Calculated properties

| Crystal | Space group | Method | Result | experiment |
|---|---|---|---|---|
| chalcopyrite MgSiSb₂ | - | r²SCAN+rVV10 | density 4.11 g/cm³; energy above competing phases 111 meV/atom; cohesive energy 3.15 eV/atom | - |
| WN2 | P6422 | r2SCAN | density 5.65 g/cm³; energy above competing phases 173 meV/atom; cohesive energy 6.15 eV/atom | WN2 (phase not stated): density 7.7 g/cm³ (298 K) |
| Sc₄CuGa₃ | #38 | r2SCAN | density 4.95 g/cm³; energy above competing phases 46 meV/atom; cohesive energy 4.13 eV/atom; states at Fermi level 0.62 per eV per atom | - |
| NaAg₅ | #191 | r2SCAN | density 7.57 g/cm³; energy above competing phases 40 meV/atom; cohesive energy 2.57 eV/atom; states at Fermi level 0.27 per eV per atom | - |
| DyPt₃Si₂ | #74 | r2SCAN | density 13.29 g/cm³; energy above competing phases 174 meV/atom; states at Fermi level 0.40 per eV per atom | - |
| Hf₂TaMn₃ | #194 | r²SCAN+rVV10 | density 11.85 g/cm³; energy above competing phases 12 meV/atom; cohesive energy 5.49 eV/atom; states at Fermi level 0.76 per eV per atom | - |
| CdMnI₄ | #12 | r²SCAN+U+rVV10 | density 5.34 g/cm³; energy above competing phases 3 meV/atom | - |
| InSbSe | Pbam | r²SCAN+rVV10 | density 5.77 g/cm³; energy above competing phases -11 meV/atom; cohesive energy 3.16 eV/atom | - |
| Bi₂Sn₂S₅ | #62 | r²SCAN+rVV10 | density 6.02 g/cm³; energy above competing phases 32 meV/atom; cohesive energy 3.50 eV/atom | - |
| Sr2LuNbO6 | P21/c | r2SCAN | density 6.50 g/cm³; energy above competing phases -47 meV/atom; cohesive energy 6.54 eV/atom | - |
| NbV₃C₂ | #74 | r2SCAN | density 6.30 g/cm³; energy above competing phases 101 meV/atom; cohesive energy 6.42 eV/atom; states at Fermi level 0.65 per eV per atom | - |
| half-Heusler NbIrGe | F-43m | r2SCAN | density 11.08 g/cm³; energy above competing phases -203 meV/atom; cohesive energy 6.52 eV/atom | - |
| In₅SnSb₃Te | #1 | r²SCAN+rVV10 | density 5.59 g/cm³; energy above competing phases 11 meV/atom; cohesive energy 2.94 eV/atom | - |
| CuIn₃Sb₂Te₂ | #115 | r²SCAN+rVV10 | density 5.84 g/cm³; energy above competing phases 13 meV/atom; cohesive energy 3.09 eV/atom | - |
| MgCd₃S₄ | #215 | r²SCAN+rVV10 | density 4.18 g/cm³; energy above competing phases 17 meV/atom; cohesive energy 3.25 eV/atom | - |
| ZnGa₅O₈ | #216 | r2SCAN | density 6.06 g/cm³; energy above competing phases 103 meV/atom; cohesive energy 4.64 eV/atom; states at Fermi level 0.08 per eV per atom | - |
| half-Heusler ScPdSb | #216 | r2SCAN | density 7.11 g/cm³; energy above competing phases -202 meV/atom; cohesive energy 4.70 eV/atom | - |
| δ′-SrSiO₃ | - | r²SCAN+rVV10 | density 4.04 g/cm³; energy above competing phases 16 meV/atom; cohesive energy 6.36 eV/atom | SrSiO3 (monoclinic, C2/c): density 3.65 g/cm³ |
| Mg₅Te₄Se | #156 | r²SCAN+rVV10 | density 3.71 g/cm³; energy above competing phases 19 meV/atom; cohesive energy 3.28 eV/atom | - |
| MgCoP4O12 | C2/c | r²SCAN+U | density 3.11 g/cm³; energy above competing phases -3 meV/atom | - |
| NdFe₃(BO₃)₄ | #155 | r²SCAN+U | density 4.45 g/cm³; energy above competing phases 15 meV/atom | - |
| KAu | #221 | r2SCAN | density 6.48 g/cm³; cohesive energy 2.44 eV/atom; states at Fermi level 0.02 per eV per atom | - |
| Sc₆Se₅ | #12 | r2SCAN | density 4.72 g/cm³; energy above competing phases 58 meV/atom; cohesive energy 4.95 eV/atom; states at Fermi level 0.57 per eV per atom | - |
| Hg₃Al₂Se₆ | #5 | r2SCAN | density 6.31 g/cm³; energy above competing phases 13 meV/atom; cohesive energy 2.77 eV/atom | - |